| compound | space group | system | method | remark | result | observed |
|---|---|---|---|---|---|---|
| InAl3B2As6 | P1, no. 1 | substitutional Ga impurity at the Al site (site 2 of 3), substituted fraction x = 1/6 | WC | doubtful: it includes the strain energy of another functional's geometry | ΔE_sub 0.30 eV | - |
| CsRbCd2As2 | P4mm | - | mBEEF | - | atomic volume 31.6 Å³/atom | - |
| B3As2Sb | I-4m2, no. 119 | substitutional Ge impurity at the As site, substituted fraction x = 1/10 | DFT-PBEsol | - | computed largest spacing between adjacent energy levels near the Fermi level 0.727 eV; computed HOMO-LUMO energy gap ΔEHL 0.000 eV | - |
| ordered Rb0.5Li0.5Br | Immm, no. 71 | neutral Li vacancy, 40-atom cell, chemical potentials of the pure elements | WC | - | formation enthalpy 4.04 eV | - |
| Au3Te6BrCl2 | P1, no. 1 | - | MACE-MPA-0 (machine-learned potential) | doubtful: it includes the strain energy of another functional's geometry | E_form -0.30 eV/atom | - |
| KAg2PSe4(100) surface | I-42m, no. 121 | 13.7 Å thick | DFT (r2SCAN) | - | computed Eg^dir 1.157 eV | - |
| TiHf2NbO8 | Pmm2 | neutral O vacancy (site 6 of 8), 24-atom cell | DFT (r2SCAN) | - | average DOS within approximately ±0.4 eV of the Fermi level 0.229 states/eV per atom | - |
| CuGa3Al2O8 | Imm2, no. 44 | substitutional N impurity at the O site (next to 2 Al and 2 Ga), substituted fraction x = 1/16 | DFT (r2SCAN) | - | a 5.754 Å; unit cell dimension b 5.864 Å; length of lattice vector c 8.165 Å; average distance from the impurity site to the 4 nearest atoms 1.912 Å; volumetric strain based on volume per atom 0.185 % | - |
| Sn5TeSe5 | P-1, no. 2 | neutral Se-on-Sn antisite (site 1 of 3), 33-atom cell, chemical potentials of the pure elements | optB88-vdW | doubtful: it includes the strain energy of another functional's geometry | formation enthalpy 1.14 eV | - |
| Cu13Zn3 | P-6m2, no. 187 | substitutional Cd impurity at the Zn site (site 2 of 2), substituted fraction x = 1/9 | DFT-PBEsol | - | average DOS within approximately ±0.4 eV of the Fermi level 0.286 states/eV per atom | - |
| Co2Ge | Pnma | (100) surface, 9.9 Å film | hybrid DFT (HSE06) | - | magnetic moment 1.04 μ_B/atom | - |
| NbMo2ReS8 | Imm2, no. 44 | neutral Nb interstitial, 24-atom cell, chemical potentials of the pure elements | r²SCAN+D3(BJ) | doubtful: the cells may differ in a second way, such as a distortion that only some of them made, so their differences needn't come from the stated change | formation enthalpy 0.17 eV | - |
| CrPd12Sn3 | P4/mmm, no. 123 | substitutional In impurity at the Sn site (site 1 of 2), substituted fraction x = 1/6 | DFT (r2SCAN) | - | ΔE_sub 0.01 eV | - |
| Y5P4S | - | (100) film, about 9 Å thick ({310} on the underlying cubic axes), with In for the outermost Y | hybrid DFT (HSE06) | - | average DOS within approximately ±0.2 eV of the Fermi level 0.197 states/eV per atom | - |
| AlB2-type YB2(10-11) surface | - | 11.4 Å thick | HSE12 | - | computed band gap 0.00 eV | bulk YB2 (P6/mmm): band gap = 0 eV (metallic, no gap) |
| Cd5S3Se2 | Immm | neutral Se vacancy, 30-atom cell | DFT-PBEsol | - | average DOS within approximately ±0.4 eV of the Fermi level 0.121 states/eV per atom | - |
| Hf2CuIn(100) surface | I4/mmm, no. 139 | 4.4 Å thick | hybrid DFT (HSE06) | - | computed Eg^dir 0.331 eV | - |
| Nb2MoAl9 | C2/m, no. 12 | neutral Nb-on-Al antisite (site 3 of 5), supercell of 36 atoms | DFT-PBEsol | - | average DOS within approximately ±0.4 eV of the Fermi level 0.391 states/eV per atom; total magnetization of the cell 0.000 μB; largest single-site spin moment (m_max) 0.000 μB | - |
| TlPS3(110) surface | Immm, no. 71 | 10.2 Å thick | hybrid DFT (HSE06) | - | ionization potential 6.31 eV | - |
| Nb4Mo3Cr | P4/mmm | (110) surface, 4.5 Å film | DFT (r2SCAN) | - | computed band gap 0.00 eV | - |
| WMoSSe3 | - | neutral Se vacancy (site 1 of 3) in a sheet, supercell of 36 atoms | DFT (r2SCAN) | doubtful | conduction band minimum below the vacuum level 4.63 eV | - |
| MnNiSe3(10-11) surface | R-3, no. 148 | 10.1 Å thick | DFT-PBEsol | - | mean nearest-neighbor separation 2.315 Å; height difference between the highest and lowest nuclei in the film 9.046 Å; min. internuclear distance 2.278 Å | - |
| Pd13Tl9 | P-3m1, no. 164 | neutral Pd vacancy (site 1 of 4), supercell of 44 atoms | r²SCAN+SOC | - | average DOS within approximately ±0.4 eV of the Fermi level 0.365 states/eV per atom | - |
| Li2RaSnSe4(100) surface | I-42m, no. 121 | 10.7 Å thick | TASK | - | ionization potential 6.21 eV | - |